Computed values

amorphous Al<sub>2</sub>O<sub>3</sub> film surface with an areal OH density of 7.2/nm², full inhibitor layer of ethanethiol (bound by EtSH + OH* → C2H5S* + H2O), 1.11 nm² supercell, coverage of 4.5 molecules/nm² / r2SCAN+rVV10 (remark: one patch of a glass that a learned potential made; the full layer is unfavourable at 200 °C and 100 Pa; the slab has a lower form) / largest opening diameter after removal of the most weakly bound molecule 3.9 Å / fractional coverage based on van der Waals radii 0.88 / diameter of the largest pinhole in the layer 1.6 Å / mean molecular height above the surface, measured to the topmost atom 2.8 Å